Compound & Symmetry & Case & Theory & Remark & Result \\
\hline
gas-phase reaction InH2(NiPr2) → InH3 + iPrN=CMe2 & - & - & transition-state theory on ωB97M(2)//PBE0-D3(BJ) & not checked against measurements & log10(k∞/s⁻¹) at 200 °C -0.7; log10(k∞/s⁻¹) at 300 °C 1.7; log10(k∞/s⁻¹) at 400 °C 3.5 \\
a free-standing (11-20) film of 6 cation layers cut from α (corundum, R-3c) Ga2O3 & - & indexed on a 5.0 × 5.0 × 13.4 Å cell, with 4 H2O taken up on each face per 39 Å² cell & LDA on r²SCAN+rVV10 geometries & not checked against measurements & energy relative to the bulk β (C2/m) phase and free H2O at 0 K -210.4 meV per cation; energy of the crystal that it was cut from relative to the bulk β (C2/m) phase -6.1 meV per cation \\
non-crystalline In-Zn oxide of metal composition In:Zn = 1:3 & - & In atom (neighbours O at 2.11, 2.14, 2.15, 2.19 and 2.23 Å; nearest metal Zn at 3.05 Å; 1.65 Å from the defect) at an O vacancy (charge +2; the missing O was bonded to 2 In and 2 Zn; nearest metals In at 1.6 Å, Zn at 2.8 Å, In at 2.8 Å, Zn at 3.2 Å and Zn at 3.2 Å) & LAK ΔSCF on r²SCAN geometries & not checked against measurements; a learned potential made the glass; includes a lasting rearrangement of the glass; without the cell's charged background, about 0.2 eV higher per unit of positive charge & In 3d core-level binding energy shift relative to the In average in the defect-free film 0.58 eV \\
gaseous CHFClI⁻ & - & doublet, in loosely held pieces, anion of: chlorofluoroiodomethane & ωB97X-D3(BJ) & - & carbon–hydrogen distance 1.096 Å; carbon–fluorine distance 1.341 Å; carbon–chlorine distance 1.718 Å; carbon–iodine distance 3.800 Å \\
O at the Σ7 (21$\bar{3}$0)[0001] STGB of Ru (hcp) & - & 1.64 at/nm² of solute & RPBE & the same calculation in r2SCAN missed its lab check & segregation energy at the most favorable segregation site, referenced to the lowest-energy bulk Ru site (negative means segregation is favorable) -1.88 eV \\
wurtzite AlN & P63mc & Y on Al's site next to a vacancy of Al, net spin 2 μB at charge +1 and 3 μB at charge 0, in a metastable form at charge 0 & DD-r²SCAN & the same atoms are lower as another defect & configuration-coordinate difference ΔQ between the q = +1 and q = 0 equilibrium geometries 2.16 amu^½ Å; largest atom displacement on changing charge state, +1/0 0.22 Å \\
HfF4(100) & - & reaction Hf(py)2* + 4 F* → Hf vacancy + HfF4(py)2(g) (py = pyridine) at a top Hf atom (originally bonded to 6 F), 1.52 nm² cell & rev-vdW-DF2//r²SCAN+rVV10 & not checked against measurements; a state may be metastable & energy change on desorption of the etch product 3.23 eV \\
cation-deficient rocksalt Al$_{0.67}$Sc$_{0.33}$N with 6.25% Ti and 2.08% compensating vacancies on the cation sublattice & - & fully relaxed Al$_{28}$Sc$_{16}$Ti$_{3}$N$_{48}$ supercell, one special quasi-random structure & r²SCAN+rVV10 & - & mean net Bader charge of Al 2.52 e; mean net Bader charge of Sc 1.89 e; mean net Bader charge of Ti 2.08 e; mean net Bader charge of N -2.23 e \\
β-Si$_{3}$N$_{4}$(0001) with surface group densities of 6.0 nm⁻² (OH) and 6.0 nm⁻² (NH) & - & reaction O-[C4H12NSi]* + Hf(NMe2)4 → O-Hf(NMe2)3* + [C4H12NSi]NMe2 (Hf(NMe2)4 = tetrakis(dimethylamido)hafnium) at a full inhibitor layer of bis(dimethylamino)dimethylsilane (bound by SiMe2(NMe2)2 + H* → SiC4H12N* + C2H7N; 2.0 per nm²), less one molecule per cell,, 1.50 nm² supercell & r²SCAN+rVV10 & not checked against measurements; a structure isn't fully relaxed; from a constrained structure, not a true saddle; the slab has a lower form; the true top may be higher & TS energy relative to separated reactants 0.72 eV; reaction barrier from the adsorbed state 1.88 eV \\
amorphous InGaZnO_x (In/Ga/Zn molar ratio 1/1/2) & - & O atom (neighbours Ga at 1.83 Å (which has 4 O), Zn at 1.89 Å (4 O), Zn at 1.95 Å (4 O)), quenched structure 1, no defects, broadening of 1 eV, energy axis shifted so the ZnO peak matches experiment & LAK with a full core hole on r²SCAN geometries & not checked against measurements; a learned potential made the glass & cross section at the 1st of 3 maxima in the O K-edge NEXAFS spectrum 1.05 Mb; O K-edge XANES peak height (absolute cross section, 2nd of 3 peaks) 0.46 Mb; O K-edge XANES peak cross-section (peak 3 of 3) 0.37 Mb \\
vacancy-compensated Ga-doped Pca2₁ Hf$_{0.5}$Zr$_{0.5}$O$_{2}$, Ga on 12.5% of cation sites and vacancies on 3.12% of O sites & - & (111) film, biaxial strain ε = +2%, one quasi-random cation arrangement in a Hf$_{14}$Zr$_{14}$Ga$_{4}$O$_{62}$ cell & r²SCAN+rVV10 & the polar phase is strongly distorted & average effective coordination number of O 3.1; d$_{mean}$(O), bond length 2.104 Å \\
fluorinated anatase TiO2(001), with 4.7 terminal F per nm² & - & etch step HBr(g) → Br (on 1 Ti) + H (on 1 O) (HBr splitting its H-Br bond, starting over Ti and O), 1.28 nm² surface cell & r²SCAN+rVV10 & the saddle covers only a later part of the step & Bader charge of the reacting Ti atom in the activated complex 2.36 e; Bader charge of the reacting O atom in the activated complex -1.16 e; Bader charge of the reacting Br atom in the activated complex -0.28 e; Bader charge of the reacting H atom in the activated complex 0.31 e \\